DFT results

Task: estimate the r²SCAN+D3(BJ) result for the (110) CuGeP2 surface in I-42d (3.7 Å thick).
Answer: surface energy 1.0 J/m2

Task: estimate the DFT (r2SCAN) result for Ga3BN2P2 in P3m1.
Answer: energy of formation -0.3 eV/atom